Computed values

With MACE-MPA-0 (machine-learned potential), we obtain for Nb4InB2P in No. 187 an atomic volume of 15.2 Å3/atom.
With hybrid DFT (HSE06), we obtain for In3NSb2 in No. 156 an atomic volume of 27.9 Å3/atom.
With OFR2, we obtain for Co2TaSi2 in No. 139 an atomic volume of 12.4 Å3/atom.
With DFT (r2SCAN), we obtain for CuGaSeTe in No. 24 an atomic volume of 24.5 Å3/atom.
Calculations on Ag2Pd2Ni in No. 10 with DFT (r2SCAN) (remark: doubtful) yield an atomic volume of 15.1 Å3/atom.
Calculations on ZrSnTe in No. 129 with AM05 yield an atomic volume of 23.6 Å3/atom.
With DFT (r2SCAN), we obtain for LiSbF6 in No. 225 an atomic volume of 14.9 Å3/atom.
With PET-OMat-S (machine-learned potential), we obtain for Nb2W in I4/mmm an atomic volume of 17.5 Å3/atom.
With PET-OMat-S+D3(BJ) (machine-learned potential), we obtain for ZrSnSSe3 in No. 8 an atomic volume of 24.5 Å3/atom.
With PET-OMat-S (machine-learned potential), we obtain for ScHf4N4 in I4/m an atomic volume of 13.0 Å3/atom.
With PET-OMat-S (machine-learned potential), we obtain for MgGeP2 in No. 115 an atomic volume of 22.5 Å3/atom.
Calculations on LiTiPtIn in No. 216 with DFT (r2SCAN) yield an atomic volume of 15.8 Å3/atom.
With hybrid DFT (HSE06), we obtain for CuIrS2 in No. 11 (remark: doubtful) an atomic volume of 18.5 Å3/atom.
Calculations on W3Ta in No. 40 with SevenNet-l3i5 (machine-learned potential) yield an atomic volume of 16.7 Å3/atom.
With r²SCAN+SOC, we obtain for Hf2Sb in No. 139 an atomic volume of 21.6 Å3/atom.
Calculations on YCuZn in No. 12 with DFT (r2SCAN) yield an atomic volume of 18.5 Å3/atom.